Computed values

We ran HSE06 on MnSi₄ (space group Im3̄m, No. 229) (cell parameters taken from MnGe₄) (remark: doubtful) and found that its lowest optical phonon at the zone centre (negative if imaginary) is -139.5 cm⁻¹.
When ordered Cs₀.₅Li₀.₅S (space group Imm2, No. 44) is calculated with HSE06, the density is 2.239 g/cm³, the mean distance to the nearest neighbour is 2.505 Å, the lattice constant a is 4.173 Å, the lattice constant b is 7.455 Å, the lattice constant c is 9.724 Å and the mean distance from the Li site to its 6 nearest neighbours is 2.881 Å.
When CrLi₈ (space group I4/mmm, No. 139) (cell parameters taken from CrAu₈) is calculated with r2SCAN, the mean distance to the nearest neighbour is 2.865 Å and the mean distance from the Li site to its 12 nearest neighbours is 2.908 Å.
When ZrAg₅ (space group P4/mmm, No. 123) is calculated with LDA, the volume is 16.8 Å³/atom.
When LaZnGe₂Si (space group I4mm, No. 107) is calculated with r2SCAN, the volume is 20.2 Å³/atom.
When La₃CuSnSe₇ (space group P6₃, No. 173) (+2.4% (0001) biaxial strain) is calculated with HISS, the calculated smallest direct gap is 2.818 eV.
When H2HgNCl (space group Pmma) (-0.5% uniaxial strain along [010]) is calculated with MACE-MPA-0+D3(BJ) (machine-learned potential) (remark: without LO-TO splitting), the highest zone-center phonon is 3232 cm-1.
We ran PBEsol0 on bromine (Br) (space group P2₁/c, No. 14) and found that its calculated smallest direct gap is 2.931 eV.